Computed values

## ordered W0.75Mo0.25Te2 in P-6m2
r²SCAN+rVV10 results
mean Bader effective charge QB of W: 0.73 e
mean Bader effective charge QB of Mo: 0.68 e
mean Bader effective charge QB of Te: -0.36 e